Q: What does GFN1-xTB (tight binding) give for rock-salt gallium monophosphide?
A: The E − E_ZB is 350.1 meV per atom.